At the AM05 level, Sr2PdPtO6 (space group P312) shows a hole effective mass (harmonic mean over directions) of 2.438 m_0.